AgSbO3 (space group R-3c); HSE03; calculated energy band gap: 0.74 eV; vs experiment: AgSbO3 (phase not stated): band gap = 2.4 eV
eta2-AlCu (space group C2/m); rev-vdW-DF2; calculated energy band gap: 0.00 eV; vs experiment: band gap = 0 eV (metallic, no gap)